First-principles data

## Mg8Mo16O31N [P1]
r²SCAN+U results
E<sub>form</sub>: -2.18 eV atom⁻¹

## CsAc<sub>2</sub>CuTeSe<sub>3</sub> [Cmcm]
r²SCAN+rVV10 results
E<sub>form</sub>: -1.74 eV atom⁻¹

## Cd<sub>3</sub>BeO<sub>4</sub> [Pmn2<sub>1</sub>]
r²SCAN results
E<sub>form</sub>: -1.58 eV atom⁻¹

## Mg7Ge9O24 [P2]
r²SCAN results
E<sub>form</sub>: -2.22 eV atom⁻¹

## CdZn15 [P-6m2]
r²SCAN results
E<sub>form</sub>: 0.03 eV atom⁻¹

## Ba<sub>7</sub>Ru<sub>8</sub>O<sub>32</sub> [P1]
r²SCAN results
E<sub>form</sub>: -1.68 eV atom⁻¹

## HfNb<sub>3</sub>Se<sub>2</sub> [Cm]
r²SCAN+rVV10 results
E<sub>form</sub>: -0.75 eV atom⁻¹

## Ca<sub>2</sub>LaV<sub>2</sub>O<sub>7</sub> [Cmc2<sub>1</sub>]
r²SCAN results
E<sub>form</sub>: -3.17 eV atom⁻¹

## Tl6Ti5Nb7O30 [Cm]
r²SCAN results
E<sub>form</sub>: -2.67 eV atom⁻¹

## Ni<sub>3</sub>Pt<sub>2</sub>Ag<sub>2</sub> [R-3m]
r²SCAN+rVV10 results
E<sub>form</sub>: 0.04 eV atom⁻¹

## Mg<sub>4</sub>HgS<sub>5</sub> [R3m]
HSE results
E<sub>form</sub>: -1.30 eV atom⁻¹

## Al4Sb2Te2Se [Cm]
r²SCAN+rVV10 results
E<sub>form</sub>: -0.47 eV atom⁻¹